{"formula": "monoclinic ruthenium tetraphosphide", "case": "(001) facet, top layer a half layer of P, then P, from the bulk band edges", "xc": "hybrid DFT (HSE06)", "CBM depth below vacuum [eV]": 4.15}
{"formula": "orthorhombic BeSiN2", "sg": "Pna21", "case": "N vacancy, site 4a at 0.08 0.62 0.37", "xc": "DD-RSH-CAM", "(-/2-) thermodynamic transition level above the valence band edge [eV]": 6.37, "(-/2-) thermodynamic transition level below the conduction band edge [eV]": 1.14, "(2-/3-) thermodynamic transition level above the valence band edge [eV]": 6.95, "(2-/3-) thermodynamic transition level below the conduction band edge [eV]": 0.55}